Simulation summary

Q: What does PET-MAD-S 1.6 (machine-learned potential) give for TiNb3Pd8 (Immm, No. 71)?
A: The E_form is -0.47 eV atom⁻¹.

Q: What does LDA give for CrNi5 (P-62m, No. 189) (remark: doubtful)?
A: The E_form is -0.01 eV atom⁻¹.

Task: estimate the r2SCAN+D3(BJ) result for La2SnN (R-3m, No. 166).
Answer: E_form -1.14 eV atom⁻¹

Task: estimate the PBEsol result for Zn3PtSn8 (Pm-3m, No. 221).
Answer: E_form -0.06 eV atom⁻¹

Q: What does LAK give for Ti4RuIrSi4 (C2/m, No. 12) (remark: doubtful: it includes the strain energy of another functional's geometry)?
A: The E_form is -0.79 eV atom⁻¹.

Q: What does HSE06 give for CsKHgO2 (I4mm, No. 107)?
A: The E_form is -0.99 eV atom⁻¹.

Q: What does AM05 give for V4NiGa (Cmmm, No. 65) (remark: doubtful: it includes the strain energy of another functional's geometry)?
A: The E_form is -0.08 eV atom⁻¹.

Q: What does SOGGA give for TaTiC2 (P-6m2, No. 187)?
A: The E_form is -0.14 eV atom⁻¹.

Task: estimate the PBEsol result for Pd2CuZn5 (I4/mmm).
Answer: E_form -0.33 eV atom⁻¹

Task: estimate the RPA@r2SCAN result for V2MoP3 (R32).
Answer: E_form -0.78 eV atom⁻¹

Task: estimate the SevenNet-l3i5+D3(BJ) (machine-learned potential) result for Sc3YO6 (R-3).
Answer: E_form -3.53 eV atom⁻¹

Q: What does rVV10 give for Sn4HfS4Se6 (P3m1, No. 156)?
A: The E_form is -0.58 eV atom⁻¹.

Q: What does r2SCAN+rVV10 give for NbRhCo2Ni2 (Imm2, No. 44)?
A: The E_form is -0.19 eV atom⁻¹.

Task: estimate the PET-MAD-S 1.6 (machine-learned potential) result for MgZnAl (I4mm, No. 107).
Answer: E_form -0.01 eV atom⁻¹

Task: estimate the optPBE-vdW result for Cs2RbKCl4 (P2/m, No. 10).
Answer: E_form -2.19 eV atom⁻¹

Task: estimate the PBEsol result for Ca2Ga2Al2Se3S5 (P1).
Answer: E_form -1.16 eV atom⁻¹